Formula; Symmetry; System; Theory; Remark; Result
AgNCO; P2_1/m, #11; -; HSE06+D3(BJ); -; theoretical band gap 4.46 eV
NbMo2; Cmcm, #63; -; r2SCAN; -; E_f -0.12 eV/atom
SnO2; Pbca, #61; +0.5% (001) biaxial strain; rigid-ion Morse (force field); doubtful: this method may have relaxed the cell to another structure than the given one; lowest ω_opt(Γ) (< 0 if imaginary) 68.88 cm-1
Cu2Ga2STe3; C2, #5; strained +3.6% in shear between [100] and [010]; PBEsol; without LO-TO splitting; ω_max(Γ) 310 cm-1
SrSn3O4; P-62c, #190; -; PBEsol+D3(BJ); doubtful: it includes the strain energy of another functional's geometry; E_f -1.83 eV/atom
CdGe2SeTe2; P3m1, #156; -; rVV10; -; lowest ω_opt(Γ) (< 0 if imaginary) 36.35 cm-1
Cs3Li3Sb2; R-3m; -; r2SCAN; -; m_e* 0.22 m0
VTiSiC3; P3m1; -; PBEsol; -; lowest ω_opt(Γ) (< 0 if imaginary) 96.90 cm-1
CsKRbBiF6; R3, #146; -; rMS-RPBEl; doubtful: the cell and its end members may not have kept one structure; formation energy referenced to the R3 phases of CsRb2BiF6 and CsK2BiF6 -4.437 meV/atom
WTe3Se8; R-3m, #166; -; r2SCAN+SOC; doubtful: it includes the strain energy of another functional's geometry; E_f -0.04 eV/atom
MgThI4Br2; C2/m; -; r2SCAN+rVV10; doubtful: it includes the strain energy of another functional's geometry; E_f -1.73 eV/atom
Sn3Si5; P-43m, #215; -; HSE06; -; B_0 72 GPa
Ti3HfC2N2; Cmmm, #65; -; optB88-vdW; -; DOS near E_F (about ±0.2 eV) 0.333 states/eV per atom
CsNaLi2Te2; P4mm, #99; -; HSE06; -; "theoretical minimum direct energy gap 2.608 eV; hole conductivity effective mass (directional harmonic mean) 0.731 m0"
Al3PAs2; Imm2, #44; +3% (001) biaxial strain; PBEsol; without LO-TO splitting; ω_max(Γ) 402 cm-1
irarsite (IrAsS); P2_13, #198; -; PBE0-1/3; -; theoretical band gap 3.89 eV